compound & space group & case & method & remark & net magnetization [μB/atom] & measured \\
\hline
Ba2FeTaO6 & P4/mmm & - & r2SCAN+SOC & not the ground state & 0.47 & - \\
rhombohedral Mg2Sc3MnS8 & R-3m & at 3 GPa & PBEsol & - & 0.29 & - \\
orthorhombic Ti3Ag3Au & Amm2 & - & optB88-vdW & - & 0.07 & - \\
tetragonal ZrCrIr6 & P4/mmm & - & HSE06 & - & 0.22 & - \\
tetragonal MnIrPt6 & I4/mmm & - & r2SCAN+rVV10 & - & 0.00 & - \\
orthorhombic Mn2Ir5Rh5 & Pmmm & +4.5% shear strain between [010] and [100] & vdW-DF-C09 & - & 0.32 & - \\
MnNiSi & P63/mmc & at 6 GPa & LDA & - & 0.57 & MnNiSi (orthorhombic Co2P type, Pnma) at ambient pressure: saturation moment per atom 0.837 μB (powder, Faraday method) \\
Fe2CoNi8 & C2/m & - & PBEsol & - & 1.06 & - \\
tetragonal Ir12Co2Ru & I4/m & - & PBEsol & - & 0.17 & - \\
rhombohedral Co2Cu3 & R-3m & - & rVV10 & - & 0.64 & - \\
tetragonal Ba3V2O7 & I4/mmm & spins ferromagnetic & PBEsol & - & 0.04 & - \\
hexagonal TiNiAl & P6_3/mmc & on the lattice of TiPdAl & r2SCAN & - & 0.14 & - \\
Fe3Co3Pt2 & Fmmm & - & N12 & - & 1.66 & - \\
cubic MnNi2Li & Fm-3m & - & WC & - & 1.02 & - \\
cubic NdVO3 & Pm-3m & - & PBEsol+U+SOC & doubtful & 0.72 & - \\
Ti2Fe2Ir2SnAl & P-4m2 & -1% uniaxial strain along [110] & PBEsol & - & 0.13 & - \\
NpSeO5 & - & sheet & HISS & - & 0.14 & - \\
trigonal InMnVBr6 & P312 & - & PBEsol & - & 0.78 & - \\
FePb4 & P4/mcc & on the lattice of FeSn4 & HSE06 & - & 0.49 & - \\
cubic Ce3GeN & Pm-3m & - & HSE06 & - & 0.60 & - \\
tetragonal Hf4CrCN4 & I4mm & - & MS0 & - & 0.27 & - \\
tetragonal Hf4CrFe3 & P4/mmm & - & r2SCAN-L & - & 0.18 & - \\
Fe3In2B2 & Cmmm & spins alternating (001) planes & PBEsol & - & 0.00 & - \\
W2FeB2 & P4/mbm & - & LDA & - & 0.31 & - \\